LaYO3 (No. 156) by PW91 → lowest zone-centre optic mode frequency (negative when imaginary) 118.3 cm⁻¹
ordered Zr0.25Ti0.75O2 (No. 65) by rigid-ion Morse (force field) → lowest zone-centre optic mode frequency (negative when imaginary) 200.5 cm⁻¹